{"formula": "FGaS", "sg": "P3m1", "xc": "r²SCAN+rVV10", "ΔHf [eV atom⁻¹]": -1.62}
{"formula": "Sc₂Ti₂BiSb (scandium titanium bismuth antimonide)", "sg": "I4mm", "xc": "r2SCAN meta-GGA", "ΔHf [eV atom⁻¹]": -0.66}
{"formula": "CuFe₂O₁₂P₃", "sg": "C2/c", "xc": "r²SCAN+U", "ΔHf [eV atom⁻¹]": -1.97}
{"formula": "TlMnPuBr₆ (thallium manganese plutonium bromide)", "sg": "P3̄1c", "xc": "r²SCAN+U+rVV10", "ΔHf [eV atom⁻¹]": -1.46}
{"formula": "HfAg3", "sg": "P4/nmm", "xc": "r2SCAN meta-GGA", "ΔHf [eV atom⁻¹]": -0.02}
{"formula": "La₂YZnTe₅ (lanthanum yttrium zinc telluride)", "sg": "Cmc2₁", "xc": "r²SCAN+rVV10", "ΔHf [eV atom⁻¹]": -1.52}
{"formula": "Ti₆InGa intermetallic", "sg": "Pm3̄", "xc": "r2SCAN meta-GGA", "ΔHf [eV atom⁻¹]": -0.24}
{"formula": "Cl₆HMnRb₂", "sg": "I4/mmm", "xc": "r²SCAN+U+rVV10", "ΔHf [eV atom⁻¹]": -1.56}
{"formula": "AuRhO₂ (gold rhodium oxide)", "sg": "P6₃/mmc", "xc": "r2SCAN meta-GGA", "ΔHf [eV atom⁻¹]": -0.66}
{"formula": "CaNi₃Ge₂ (calcium nickel germanide)", "sg": "P6/mmm", "xc": "r2SCAN meta-GGA", "ΔHf [eV atom⁻¹]": -0.44}
{"formula": "Sr2CuAu3Ga4", "sg": "P-4m2", "xc": "r2SCAN meta-GGA", "ΔHf [eV atom⁻¹]": -0.56}
{"formula": "Rb₂NpO₃ (rubidium neptunium oxide)", "sg": "Cmc2₁", "xc": "r2SCAN meta-GGA", "ΔHf [eV atom⁻¹]": -2.50}
{"formula": "O₈P₂PaRb₂", "sg": "P3̄", "xc": "r2SCAN meta-GGA", "ΔHf [eV atom⁻¹]": -2.82}
{"formula": "La₉In₃N₂ (lanthanum indium nitride)", "sg": "P3̄m1", "xc": "r2SCAN meta-GGA", "ΔHf [eV atom⁻¹]": -0.82}
{"formula": "Ni2VBO6", "sg": "Pnma", "xc": "r²SCAN+U", "ΔHf [eV atom⁻¹]": -2.02}
{"formula": "Ca₂F₃H₄Rb₃", "sg": "Immm", "xc": "r2SCAN meta-GGA", "ΔHf [eV atom⁻¹]": -1.80}
{"formula": "CrFeIr2", "sg": "Pmm2", "xc": "r2SCAN meta-GGA", "ΔHf [eV atom⁻¹]": -0.19}
{"formula": "In₂Mo₁₅Se₁₉ (indium molybdenum selenide)", "sg": "R3̄c", "xc": "r2SCAN meta-GGA", "ΔHf [eV atom⁻¹]": -0.58}
{"formula": "LiAu₆In intermetallic", "sg": "P6̄m2", "xc": "r2SCAN meta-GGA", "ΔHf [eV atom⁻¹]": -0.25}
{"formula": "TiNbAlC (titanium niobium aluminum carbide)", "sg": "P6₃mc", "xc": "r2SCAN meta-GGA", "ΔHf [eV atom⁻¹]": -0.72}
{"formula": "BaMnSe3", "sg": "P21/m", "xc": "r²SCAN+rVV10", "ΔHf [eV atom⁻¹]": -1.30}
{"formula": "ScIn₂Se₄ (scandium indium selenide)", "sg": "R3̄m", "xc": "r²SCAN+rVV10", "ΔHf [eV atom⁻¹]": -1.03}
{"formula": "Bi₂CaCu₂O₈Sr₂", "sg": "Ccc2", "xc": "r²SCAN+U+rVV10", "ΔHf [eV atom⁻¹]": -1.97}
{"formula": "C12H20N2O2", "sg": "C2/c", "xc": "r²SCAN+rVV10", "ΔHf [eV atom⁻¹]": -0.14}